crystal	system	functional	remark	mean distance from the doped site to its 4 nearest neighbours [Å]
monoclinic lutetium oxide	P incorporated on the O sublattice (site 2 of 5), site fraction 1/18	hybrid DFT (HSE06)	doubtful: the result may have an error that comes from the set-up or the analysis	2.551